Calculated properties

r2SCAN meta-GGA gives Mn4Ti5 (C2/m, #12) an elastic shear modulus of 61 GPa and a Young's modulus E of 153 GPa. r2SCAN meta-GGA gives Mn2CaGe2H (P4/mmm, #123) an elastic shear modulus of 56 GPa and a Young's modulus E of 132 GPa. r2SCAN meta-GGA predicts that PtMgCa4Si2 (I4/mcm, #140) has an elastic shear modulus of 32 GPa and a Young's modulus E of 80 GPa. r2SCAN meta-GGA predicts that GaFe2Mn2Ge (P3m1, #156) has an elastic shear modulus of 71 GPa and a Young's modulus E of 174 GPa. DFT (PBEsol) predicts that RuFe3NbHf (R3m, #160) has an elastic shear modulus of 83 GPa and a Young's modulus E of 221 GPa. r2SCAN+rVV10 predicts that NiScAs (P-62m, #189) has an elastic shear modulus of 72 GPa and a Young's modulus E of 184 GPa. r2SCAN+U gives MnCu8La8O17 (P3m1, #156) an elastic shear modulus of 27 GPa and a Young's modulus E of 75 GPa. r2SCAN meta-GGA predicts that Fe2Ba2O5 (P1, #1) has an elastic shear modulus of 44 GPa and a Young's modulus E of 113 GPa. r2SCAN meta-GGA gives BeSeO4 (I-4, #82) an elastic shear modulus of 29 GPa and a Young's modulus E of 68 GPa. r2SCAN+rVV10 predicts that SnMnAg2Te4 (I-42m, #121) has an elastic shear modulus of 12 GPa and a Young's modulus E of 33 GPa. r2SCAN+U+rVV10 gives Tc3ScCu3PrO12 (P2/c, #13) an elastic shear modulus of 101 GPa and a Young's modulus E of 264 GPa. r2SCAN meta-GGA predicts that Li2Pd5Te (I4/mmm) has an elastic shear modulus of 48 GPa and a Young's modulus E of 126 GPa.